polar orthorhombic hafnium oxide (Pca21, #29), La_{Hf}-F_{O} pair, lowest formation energy configuration for each q; HSE (remark: not checked against measurements); CTL (0/-2) referenced to the valence band edge, cell volume changed hydrostatically by -1.5% 5.558 eV; CTL (0/-2) referenced to the valence band edge, cell volume changed hydrostatically by +1.5% 5.505 eV; ε(0/-2) − E_VBM at -2% biaxial (001) strain 5.443 eV; ε(0/-2) − E_VBM at +2% biaxial (001) strain 5.594 eV; ε(0/-2) − E_VBM under [100] uniaxial stress at -1% strain 5.511 eV; ε(0/-2) − E_VBM under [100] uniaxial stress at +1% strain 5.546 eV
dried amorphous SiO2, with strained, exposed Si and 1.4 free OH per nm², Cl atom (bonded to Hf, and to Si of the surface; Cl-Hf 2.69 Å, Cl-surface Si 2.26 Å) of intact adsorbed HfCp2Cl2, coverage 0.69 per nm²; r²SCAN ΔSCF on r²SCAN+rVV10 geometries (remark: its lab check passed, but had no case like this; one small patch, and a learned potential made the glass; the surface is metastable, as it has a lower form); Cl 2p3/2 core ionization energy (relative to the vacuum level of the surface with no adsorbate, calibrated using one experimental peak) 205.60 eV
RuO4 adsorbed on Ru/Si-terminated CsCl-type RuSi(110) precovered with 6.2 Cl per nm², 0.97 nm² cell; RPBE//rev-vdW-DF2 (remark: the same calculation in rev-vdW-DF2 missed its lab check on clean surfaces; the surface itself rearranges; the layer rearranges into a higher form than its reference, and a lower one may exist; the search may have missed a lower arrangement of the layer); energy of adsorption (negative = exothermic) -1.40 eV; shift in adsorption energy vs. the clean surface (positive if weaker) 1.75 eV
Si–N bond cleavage in Si(NH2)2(OH)-N(SiH3)2 (a silicon nitride cluster model) by OH⁻ with N(CH3)4⁺ in aqueous solution, associative reaction path, 1 M etchant as a preformed complex, 3 added explicit waters; ωB97M-V/SMD//B3LYP-D4 (remark: this method missed its lab check); G(reactant complex) − G(separated reactants) at 25 °C -7.9 kJ/mol; free energy of TS1 (Si–O formation with H transfer) relative to the isolated reactants at 25 °C 48.6 kJ/mol; ΔG_IM relative to the sum of the isolated reactants (adduct intermediate, T = 25 °C) 19.2 kJ/mol; Gibbs energy of the Si–N cleavage/H-transfer transition state TS2 at 25 °C relative to the reactants at infinite separation 49.3 kJ/mol; product-complex free energy at 25 °C, referenced to the free reactants -28.9 kJ/mol
TaN (P-6m2), cleavage through a sheet of P on N sites in the (10-10) plane, WC-type structure, 2.95 P per nm² or 1 per 4 primitive cells of the plane, neutral cell, cut between atomic planes 1.70 Å apart, with N outermost on one side and Ta on the other; r²SCAN (remark: not checked against measurements; r2SCAN probably overstates the clean faces' magnetism; the guest affects this cut only indirectly); change in the work of rigid separation from the pure host value, per phosphorus atom -1.00 eV; maximum traction under rigid separation 59.6 GPa; relative change in cohesive strength (peak traction) vs. the pure crystal -5.3 %
AlH3(N(CH3)3) adsorbed on Ir(111) precovered with 3.1 acac per nm², 1.61 nm² cell, acac: acetylacetonate; r²SCAN+rVV10//rev-vdW-DF2 (remark: the same calculation in rev-vdW-DF2 missed its lab check on clean surfaces; a bond is so stretched that an adsorbate may be little more than its pieces; the layer rearranges into a higher form than its reference, and a lower one may exist; an adsorbed state may be short-lived; it may split as it lands; the layer has a lower arrangement that the search missed; the search may have missed a lower arrangement of the layer); energy of adsorption (negative = exothermic) -4.12 eV
AlH2(N(CH3)2) surface species on Al-terminated NiAl(100); rev-vdW-DF2; length of the Al–H bond in the adsorbed state 1.86 Å
gas-phase oxidative addition MoHCp(CO)2 + CH3CH2I → MoH(C2H5)CpI(CO)2; transition-state theory with Eckart tunneling on PW6B95-D3(BJ)//ωB97X-D3(BJ) (remark: the same calculation in ωB97M-V missed its lab check on rates; may be far slower at low pressure; backside and radical paths weren't searched); log10 of the high-pressure-limit rate constant (cm³ molecule⁻¹ s⁻¹) at 100 °C -18.3; log10 of the high-pressure-limit rate constant (cm³ molecule⁻¹ s⁻¹) at 200 °C -17.7; log10 of the high-pressure-limit rate constant (cm³ molecule⁻¹ s⁻¹) at 300 °C -17.3; log10 of the high-pressure-limit rate constant (cm³ molecule⁻¹ s⁻¹) at 400 °C -17.0
B4 Zn0.67Mg0.33O with 8.33% S occupancy of the anion site, σ = 0, single SQS configuration, Zn32Mg16O44S4; r²SCAN+rVV10 (remark: not checked against measurements); static dielectric constant perpendicular to c at fixed strain 7.56; static dielectric constant along c at fixed strain 8.62
O atom in an interstitial position near the boundary between monoclinic HfO2(001) and amorphous SiO2, 2.2 Å into the monoclinic HfO2 from interface 1, bonded to 2 Hf + 1 O at charge +2, bonded to 2 Hf + 1 Si at charge -2; HSE (remark: one site in one model; its depth differs with its charge; this method missed its lab check); A_iso(17O) of the atom with the highest spin population, q = +2 -42.6 MHz
adsorbate-free β-Ga2O3(010), etch step *OH + *OH → *O + H2O(g) (H2O forming from OH and a neighbouring OH; once the site has reacted with 2 HCl), periodic slab with a lateral area of 1.37 nm²; HSE06-D3(BJ)//r²SCAN+rVV10 (remark: not checked against measurements; a higher saddle may lie on the way; the initial surface may have a lower form; the saddle covers only a later part of the step; the surface is metastable, as it has a lower form); kinetic barrier 1.49 eV
amorphous ternary oxide containing indium and gallium in a mole ratio of 3 to 1, O atom (neighbours Ga at 1.87 Å (which has 4 O), Ga at 2.12 Å (5 O), In at 2.16 Å (4 O), In at 2.38 Å (5 O); 2.46 Å from the defect) at interstitial H (charge -1; as H on metal; nearest metals In at 1.9 Å, In at 2.0 Å, Ga at 2.7 Å, In at 3.2 Å and In at 3.2 Å); LAK on r²SCAN geometries (remark: such values missed their lab check; a learned potential made the glass; usually not the lowest form at this charge; includes a lasting rearrangement of the glass; the sign means little, as η is near 1); C_Q(¹⁷O) 2.50 MHz; electric field gradient asymmetry parameter 0.91
Ca-Sn co-doped wurtzite GaN with 8.33% Ca and 8.33% Sn on the cation sites, unstressed, one Ga40Ca4Sn4N48 SQS, uniform polarity inversion across the flat-layer hexagonal state; GGA-PBEsol (remark: the same calculation in r2SCAN+rVV10 missed its lab check; real films switch at far lower fields); intrinsic coercive field for forward switching, from the steepest slope of the energy path 34.2 MV/cm; intrinsic E_c from the steepest slope of the path (backward) 32.3 MV/cm
a-InGaZnO (In:Ga:Zn = 1:1:4), O atom (bonded to 2 In and 2 Zn; 2.39 Å from the defect) at an O vacancy with one H 4.2 Å away (charge -1; as H on metal; the missing O was bonded to 1 In and 3 Zn; the metals nearest to the vacant site are Ga at 1.5 Å, In at 1.8 Å, Zn at 2.5 Å, Zn at 2.6 Å and Zn at 3.3 Å); LAK on r²SCAN geometries (remark: such values missed their lab check; a learned potential made the glass; metals trap two of the electrons, and in HSE06 such forms are almost never as stable as charge +1); C_Q(¹⁷O) -3.50 MHz
amorphous ternary oxide containing indium and gallium in a mole ratio of 2 to 1, O atom (bonded to 2 In and 1 Ga; to 3 In and 1 Ga without the defect; 2.14 Å from the defect) at an O vacancy (charge +2; the missing O was bonded to 2 In and 1 Ga; nearest metals Ga at 2.1 Å, In at 2.3 Å, In at 2.4 Å, In at 3.4 Å and In at 3.6 Å); LAK on r²SCAN geometries (remark: such values missed their lab check; a learned potential made the glass); C_Q(¹⁷O) 3.55 MHz
magnesium oxide (MgO), N_{O}-Al_{Mg} pair, charge 0, atom: N with 1 Al at 1.90 Å and 5 Mg at 2.07 to 2.14 Å, part of the defect; PBEsol ΔSCF on r²SCAN geometries (remark: such values missed their lab check); ΔE_B(N 1s) relative to N_O (q = -1) 0.97 eV